KCaNpBr₆ (space group P3̄1c) was studied in r2SCAN+U, where its Vzz(K) equals 0.00 ×10²¹ V/m², its Vzz(Ca) equals 0.27 ×10²¹ V/m², its EFG asymmetry parameter η at the Ca site equals 0.00, its Ca NQCC (absolute value) equals 0.265 MHz, its highest Ca NQR frequency equals 0.057 MHz and its Vzz(Br) equals -7.53 ×10²¹ V/m².